DFT results

According to r2SCAN, tetragonal iron telluride in P4_2/mmc (transition: Néel) has a ΔE (magnetically ordered → spin-disordered) of 23 meV per spin, a fraction of the local moment magnitude retained in the spin-disordered state of 101 % and a pressure difference Δp (magnetically disordered minus ordered) of 0.7 GPa. At the r2SCAN level, rhombohedral LaMn2AcO6 in R32 (transition: Curie) shows a ΔE (magnetically ordered → spin-disordered) of 155 meV per spin, a fraction of the local moment magnitude retained in the spin-disordered state of 97 % and a pressure difference Δp (magnetically disordered minus ordered) of -0.5 GPa.